{"formula": "Ti2MoGe", "sg": "P4/mmm", "xc": "r2SCAN meta-GGA", "ρ × λ (worst axis) [×10⁻¹⁶ Ω m²]": 17.8}